DFT results

PET-MAD-S 1.6 (machine-learned potential) gives Hf10Si6C in P-31m (remark: without LO-TO splitting) a highest optical phonon frequency at Γ of 518 cm^-1.
PET-OMat-S (machine-learned potential) gives KCaSbCl6 in P312 (remark: without LO-TO splitting) a highest optical phonon frequency at Γ of 242 cm^-1.